First-principles data

| formula | symmetry | case | functional | remark | result |
|---|---|---|---|---|---|
| Ta5N6 | P63/mcm | Si_Ta center, most favorable crystallographically distinct site | RPBE on r²SCAN geometries | not checked against measurements | dissolution energy of Si with elemental bulk Si and Ta as reference states 1.86 eV |
| Ga-Zn-O in the amorphous phase (Ga:Zn at. ratio 5:1) | - | Ga atom (bonded to 5 O; 3.31 Å from the defect) at interstitial H (charge +1; as a hydroxyl; nearest metals Ga at 2.3 Å, Zn at 2.4 Å, Zn at 2.8 Å, Ga at 3.0 Å and Ga at 3.3 Å) | r²SCAN | not checked against measurements; a learned potential made the glass; without the cell's charged background, about 0.2 eV higher per unit of positive charge; with the core hole its sign may differ | Ga 1s BE shift (initial state only) vs. mean Ga BE of the defect-free film 0.17 eV; ΔE_B(Ga 1s, initial state) with respect to the same site in the defect-free cell 0.21 eV |
| SiH4* → SiH3* + H* on Mo(321) precovered with 6.3 I/nm² | - | periodic surface cell of 1.11 square nanometres | optB88-vdW//rev-vdW-DF2 | the same calculation in rev-vdW-DF2 missed its lab check on clean surfaces' barriers; the clean surface's value is doubtful | ΔΔE_TS (covered − clean, each vs. gas phase) 1.15 eV |
| amorphous Ga-Zn oxide (Ga:Zn = 1:5) | - | Zn atom (neighbours O at 1.92, 1.98, 2.02 and 2.06 Å; nearest metal Zn at 2.70 Å; 7.05 Å from the defect) at an O vacancy holding one H (charge 0; as H on metal; the missing O was bonded to 2 Ga and 1 Zn; nearest metals Ga at 1.9 Å, Ga at 2.1 Å, Zn at 2.5 Å, Zn at 2.8 Å and Zn at 2.8 Å) | r²SCAN | a learned potential made the glass; it may ionize in a larger cell; this form is never the stable one in HSE06 | site-projected s spin magnetisation (PAW sphere) 0.002 electrons; atomic p spin population (PAW sphere) 0.000 electrons; on-site d spin population (PAW sphere) 0.000 electrons |
| vapor-phase conversion of InF3 and Ga(CH3)3 into In(CH3)F2 and Ga(CH3)2F by exchange of ligands | - | - | ωB97M-V//ωB97X-D3(BJ) | not checked against measurements | molar reaction enthalpy Δ_rH at T = 298 K -97.7 kJ mol⁻¹; free enthalpy of reaction Δ_rG at 100 °C and 1 bar -105.0 kJ mol⁻¹; free enthalpy of reaction Δ_rG at 200 °C and 1 bar -106.8 kJ mol⁻¹; free enthalpy of reaction Δ_rG at 300 °C and 1 bar -108.6 kJ mol⁻¹; free enthalpy of reaction Δ_rG at 400 °C and 1 bar -110.4 kJ mol⁻¹ |
| (100) germanium with a 2×1 dimer reconstruction and every dimer atom singly Br-terminated | - | etch step (*Ge)2GeBr2 + H2O(g) → (*Ge)GeBr2(OH) + *GeH (H2O breaking the Ge-Ge back bond; once the site has reacted with 1 Br2), lateral cell size: 1.28 nm² | r²SCAN+rVV10 | includes the strain of a crowded layer; one ligand starts as a bridge to another atom; other bonds change too | change in surface-normal dipole per cell with products adsorbed vs. the pre-reaction surface (outward positive) 0.01 e Å |
| 5-fold site on the GaF3(01-12) surface | - | reaction Ga* + 3 F* + CF3COOH(g) → Ga vacancy + GaF2(CF3COO)(g) + HF(g) at a top Ga atom (originally bonded to 5 F), in-plane supercell area: 2.01 nm2 | rev-vdW-DF2//r²SCAN+rVV10 | r2SCAN+rVV10 missed its lab check on which materials etch | energy change of the overall reaction per etched atom 3.47 eV |
| surface reaction IrF6(ads) → IrF5(ads) + F(ads) on Al/Ir-terminated IrAl(110) initially covered with CH3 at 6.8 per nm² | - | periodic surface cell of 1.02 square nanometres | RPBE//rev-vdW-DF2 | an adsorbed state may be short-lived; the saddle has no imaginary mode on a rigid slab | E_a from the adsorbed reactant 0.02 eV |
| OH adsorbed on fluorinated bixbyite In2O3(111), with 10.1 F per nm² | - | coverage 0.56 per nm², intact | r²SCAN+rVV10 | one of several forms of this termination; a bond of the surface opens | slab deformation energy 0.44 eV; energy cost of distorting the adsorbate from its free geometry to its adsorbed geometry 0.06 eV; E_int between the deformed adsorbate and surface -1.72 eV; non-local dispersion part of the adsorption energy -0.14 eV; change in vibrational zero-point energy (ZPE) due to adsorption 0.09 eV; highest adsorbate harmonic frequency 2738 cm⁻¹ |
| (Ba, Hf) co-substituted perovskite SrTiO3 (2 Ba on Sr sites and 2 Hf on Ti sites per 8 formula units) | - | single special quasi-random cell, stress-free bulk, Cc, pseudocubic a ≤ b ≤ c, single domain, 0 K, fixed strain | GGA-PBEsol | the same calculation in r2SCAN+rVV10 missed its lab check; the cell is polar, so this may be a frozen ferroelectric's response; omits the quantum motion that keeps real SrTiO3 non-polar | mean static relative permittivity 69.8; zero-frequency relative permittivity along a 82.7; total (electronic + ionic) dielectric constant along b 82.7; static dielectric constant along c 44.1 |
| zincblende zinc sulfide | F-43m | (Al_Zn–Al_Zn) defect complex, most stable configuration of each charge state | HSE | the pair may not be bound; not checked against measurements | CTL (+2/0) referenced to the valence band edge, cell volume changed hydrostatically by -1.5% 3.009 eV; CTL (+2/0) referenced to the valence band edge, cell volume changed hydrostatically by +1.5% 3.048 eV; thermodynamic transition level +2/0 above the valence band edge for -2% biaxial strain on (001), in the most stable defect orientation 2.925 eV; thermodynamic transition level +2/0 above the valence band edge for +2% biaxial strain on (001), in the most stable defect orientation 2.950 eV; ε(+2/0) − E_VBM for the lowest-energy orientation under [110] uniaxial stress at -1% strain 2.971 eV; ε(+2/0) − E_VBM for the lowest-energy orientation under [110] uniaxial stress at +1% strain 3.001 eV |
| decomposition of adsorbed SiClN(C(CH3)(NCH3))(CH3) to adsorbed SiN(C(CH3)(NCH3))(CH3) and adsorbed Cl over the Co/Si-terminated (110) surface of CoSi2 | - | - | RPBE//rev-vdW-DF2 | not checked against measurements | ΔE_rxn (species adsorbed separately) -0.72 eV |
| Ru2Al3 | I4/mmm | antisite disorder, long-range order parameter 0.75, where 1 is ordered and 0 random, begun with parallel moments | GGA-PBEsol | relaxed without spin | closest Ru···Ru contact 2.52 angstrom; smallest separation between any ruthenium atom and its nearest aluminum neighbour 2.40 angstrom; closest Al···Al contact 2.55 angstrom |
| fluorinated β-Ga2O3(010), with 2.9 terminal F and 8.7 bridging F per nm² | - | surface Ga atom (bonded to 3 F and 3 O; 1.5 Å below the adsorbate-free surface's top heavy atom) beside reacted HfCl4 (split into Cl3Hf (on F and Ga) and Cl (on Ga)), coverage 0.73 per nm² | r²SCAN+rVV10 | the surface is metastable, as it has a lower form; other products may be lower | length of the shortest gallium–fluorine bond 1.76 angstrom; longest Ga–F bond length 2.00 angstrom; length of the shortest gallium–oxygen bond 1.89 angstrom; longest Ga–O bond length 2.14 angstrom |
| reaction Ru(C6H6)(chd)(g) + 8 H2(g) → Ru(s) + C6H6(g) + 6 CH4(g) | - | chd: 1,3-cyclohexadiene | RPBE//rev-vdW-DF2 | this method missed its lab check, putting depositions too far uphill | ΔE_elec of reaction -8.33 eV; ΔG_rxn (200 °C, each gas at 1 bar) -6.51 eV; ΔG_rxn (300 °C, each gas at 1 bar) -6.37 eV; ΔG_rxn (400 °C, each gas at 1 bar) -6.20 eV |
| bare monoclinic ZrO2(-111) | - | ordered monolayer of the thiol C7H8S (R-SH → RS* + H*, R = benzyl, H* on a surface anion), 4.51 molecules per nm², 2 per cell | optB88-vdW on rev-vdW-DF2 geometries | not checked against measurements; protons moved, so the layer isn't quite the equation's product | reaction energy per molecule relative to the uncoated surface and gas-phase molecules (negative = favorable) -1.69 eV |
| wurtzite GaN | P63mc | Fe on Ga's site next to interstitial F, charge -1, spin 5/2, about Cs symmetry, nucleus: F with 1 Fe at 1.95 Å and 2 Ga at 1.99 Å, part of the defect, 1.95 Å from the atom with the most spin | r²SCAN on HSE06 geometries | in a test radical the isotropic part was over 25% off the all-electron value | isotropic ¹⁹F hyperfine coupling constant 74.4 MHz; axial component b of the fluorine-19 hyperfine interaction (A∥ = a_iso + 2b) 28.2 MHz |
| α-cristobalite SiO2(101) with 4.9 single silanols per nm² | - | Al atom (bonded to 3 O, and to O of the surface) of intact adsorbed Al(OEt)3, coverage 0.61 per nm² | r²SCAN+rVV10 | - | length of the shortest aluminum–oxygen bond 1.69 angstrom; longest Al–O bond length 1.73 angstrom; d(Al–O_surf) 1.92 angstrom; vertical position with respect to the top non-H surface atom prior to adsorption 1.6 angstrom |
| aqueous [Pb(C6H4O7)(H2O)]²⁻ | - | distorted seesaw, singlet, ligand bound by 1 alcohol O and 2 carboxyl O; ligand, in any protonation state: citrate | B3LYP-D4/C-PCM with no outer waters | - | Pb–O_alcohol distance to the ligand 2.212 angstrom; min. Pb–O bond length (ligand carboxyl O) 2.349 angstrom; maximum bond length d(Pb–O) to the ligand's carboxyl oxygen 2.509 angstrom; bond length R(Pb–OH₂) 2.757 angstrom |
| bare 4H-SiC(11-20) | - | C atom (bonded to 3 H and Si; one of 3 alike) of intact adsorbed SiMe3Cl, surface coverage 0.93 nm⁻² | r²SCAN+rVV10 | at best metastable, as a reacted form is lower | r(C-H) 1.09 angstrom; r(C-Si) 1.85 angstrom; vertical position with respect to the top non-H surface atom prior to adsorption 3.5 angstrom |
| Ga7AlAs8 | F-43m | Pt_Al center, alloy with an ordered atomic arrangement | HSE | - | ZPL (h⁺ capture at q = -1) 0.74 eV; d_FC (hole capture, initial charge state -1) 0.11 eV; mean phonon energy ħω for hole capture at q = -1 23 meV; lower limit of the Huang-Rhys parameter for hole capture at q = -1 4.8; classical barrier height E_b for nonradiative h⁺ capture at q = -1 0.89 eV; photoluminescence peak energy for radiative recombination of a valence-band hole with the defect in charge state -1 0.63 eV |
| AuAl2 | Fm-3m | free-standing 0.8 nm thick (100) film, 5 atomic layers, both faces Al-terminated, 300 K, current along [001] | r²SCAN | not checked against measurements | conductance per unit width in the ballistic limit (Fermi energy shifted by -0.2 eV) 8.87 G₀/nm; conductance per unit width in the ballistic limit (Fermi energy shifted by -0.1 eV) 9.71 G₀/nm; conductance per unit width in the ballistic limit (Fermi energy shifted by +0.1 eV) 9.53 G₀/nm; conductance per unit width in the ballistic limit (Fermi energy shifted by +0.2 eV) 8.72 G₀/nm |
| SiI2OCH3/Si-terminated NbSi2(10-12) with an O precoverage of 11.7 nm⁻² | - | periodic surface cell of 1.53 square nanometres | rev-vdW-DF2 | this method missed its lab check on clean surfaces; the surface itself rearranges; the layer rearranges into a lower form than its reference; may include a further rebuilding of the surface | formation energy, gas references CH4, H2O, SiH4, HI and H2 -2.94 eV |
| subsurface interstitial O under the ferromagnetic Ni(111) surface | - | the most weakly bound atom of an adsorbed layer of 4.2 O atoms/nm² (2 per cell), with the others left on the surface, most stable site up to 2.15 Å deep | rev-vdW-DF2 | - | lowest of the three vibrational frequencies of O (host atoms fixed) 332 cm⁻¹; O vib. freq. (fixed host, 2nd highest of 3 modes) 461 cm⁻¹; O vib. freq. (fixed host, max. of 3 modes) 466 cm⁻¹ |
| ruthenium-containing Σ = 3 (111)[1-10] symmetrical tilt (coherent twin) boundary in face-centred cubic Ir | - | 1.3 solutes per nm² of boundary | r²SCAN | this method missed its lab check; the solute's site lies off the boundary plane | segregation energy at the most favorable segregation site, referenced to the lowest-energy bulk Ir site (negative means segregation is favorable) -0.04 eV |
| otherwise H-saturated Si(110) surface | - | band of the Ge-H stretch of GeH bonded to Ge and two Si (one mode per cell) at the reacting site after the step GeH4(g) → GeH3* + H* (at two bonded surface atoms (bare Ge and bare Ge)), slab model with a cell area of 1.3 nm² | GGA-PBEsol | not checked against measurements; the product may have lower forms | absolute IR intensity A per cell (E-field perpendicular to the surface) 8.6 km/mol |
| AlN:Sn (P6₃mc) with [Sn] = 6.7×10²⁰ cm⁻³ (1.39% of Al sites) | - | periodic dopants in charge state q = 0, undoped lattice parameters from r2SCAN, w/o SOC | TASK on r²SCAN geometries | not checked against measurements | calculated mean energy of the minority-spin Sn s level in the gap (above the valence band edge) 4.97 eV; calculated bottom of the minority-spin Sn s level in the gap (above the valence band edge) 4.85 eV; calculated top of the minority-spin Sn s level in the gap (above the valence band edge) 5.01 eV; filling of the minority-spin Sn s level in the gap 0.0 %; share on Sn of the minority-spin Sn s level in the gap 31 % |
| 2H-tungsten diselenide | - | (V_W–H_i) defect complex, 2H polytype, at the measured lattice, charge -2, Cs but nearly C2v symmetry, atom: the defect's H, with 2 W as neighbours | r²SCAN | - | highest single-atom vibrational wavenumber with all other atoms frozen 1236 cm⁻¹; single-atom vibrational frequency along the axis of intermediate stiffness with all other atoms frozen 1185 cm⁻¹; lowest principal Einstein frequency of the atom with the rest of the lattice held fixed 822 cm⁻¹ |
| the reaction CH3CCHC(CH2)O* → CH2CCHC(CH2)O* + H* on Ni/Si-terminated NiSi(010) (axes b < a < c) | - | - | harmonic transition-state theory on optB88-vdW//rev-vdW-DF2 | the same calculation in rev-vdW-DF2 missed its lab check on barriers | log₁₀ of the forward rate constant k_f (s⁻¹) at 200 °C 3.5; log₁₀ of the forward rate constant k_f (s⁻¹) at 300 °C 5.1; log₁₀ of the forward rate constant k_f (s⁻¹) at 400 °C 6.2; log10 of the reverse rate constant in s⁻¹ at 300 °C, per site at unit coverages 5.1 |
| In-Ga-O in the amorphous phase (In:Ga at. ratio 3:1) | - | In atom (neighbours O at 2.11, 2.14, 2.20, 2.21 and 2.39 Å; H at 1.85 Å; nearest metal Ga at 3.23 Å; 1.85 Å from the defect) at an O vacancy holding two H (charge 0; as two H on metals; the missing O was bonded to 3 In and 1 Ga; nearest metals Ga at 2.1 Å, In at 2.2 Å, In at 2.2 Å, In at 2.3 Å and In at 3.6 Å) | LAK ΔSCF on r²SCAN geometries | not checked against measurements; a learned potential made the glass | core-electron binding energy shift ΔCEBE of In 3d from the In mean in the defect-free film -0.36 eV |
| bare TiN(100) | - | ordered monolayer of the thiol C11H22S (R-SH → RS* + ½ H2, R = undec-10-enyl) | optB88-vdW on rev-vdW-DF2 geometries | this kind of calculation missed its lab check | surface density that minimises the energy per adsorbed molecule (3.2, 3.74 and 4.48 compared) 4.48 molecules/nm² |
| uncoated RuAl(110) substrate | - | ordered monolayer of the phosphonic acid C7H9O3P (R-PO(OH)2 → RPO3H* + ½ H2, R = benzyl), packing density 3.19 molecules/nm², 2 per supercell | optB88-vdW on rev-vdW-DF2 geometries | not checked against measurements; r2SCAN+rVV10's magnetism here may be an artefact | reaction energy per molecule relative to the uncoated surface and gas-phase molecules (negative = favorable) -2.63 eV |